First-principles data

When Hf(OEt)4 adsorbed on Mo(110), with half a layer of O in threefold hollows (2×1) (coverage 0.55 per nm², intact) is calculated with rev-vdW-DF2, the min. d(Hf–O), adsorbate Hf to surface O is 2.21 angstrom.